{"compound": "2D SnGeS₂ (SnS prototype), top Ge+S, bottom Sn+S", "system": "polar input structure, geometry optimized", "method": "HSE06 on r2SCAN+rVV10 geometries", "remark": "not checked against measurements", "valence band maximum relative to the vacuum above (at Γ) [eV]": -5.598, "conduction band minimum relative to the vacuum above (at Y) [eV]": -3.562}
{"compound": "bilayer of GaSe-type GaInS2 (S-Ga-In-S from the bottom) in AbbA BccB stacking", "system": "stacking order: bottom → top, anions: uppercase", "method": "rev-vdW-DF2", "remark": "not checked against measurements", "valence band maximum relative to the vacuum above [eV]": -6.542, "conduction band minimum relative to the vacuum above [eV]": -5.213}
{"compound": "AbA BcB-stacked Janus bilayer WSSe (Se-W-S/S-W-Se)", "system": "+4% equibiaxial strain, bottom-up stacking notation, uppercase anions", "method": "optB86b-vdW", "remark": "not checked against measurements", "valence band maximum relative to the vacuum above [eV]": -4.612, "conduction band minimum relative to the vacuum above [eV]": -4.194}
{"compound": "bilayer of CdI₂-type ZnBr₂ on SnSe₂ in parallel AbC AbC stacking (sites lettered from the bottom)", "system": "site order bottom to top, uppercase = anion, coherently strained layers", "method": "rev-vdW-DF2 with spin-orbit coupling", "remark": "not checked against measurements", "valence band maximum relative to the vacuum above (at Γ) [eV]": -5.872, "share of the valence band maximum on layer 1 from the bottom [%]": 100, "share of the valence band maximum on layer 2 from the bottom [%]": 0.00, "conduction band minimum relative to the vacuum above (at M) [eV]": -5.260, "share of the conduction band minimum on layer 1 from the bottom [%]": 97, "share of the conduction band minimum on layer 2 from the bottom [%]": 3}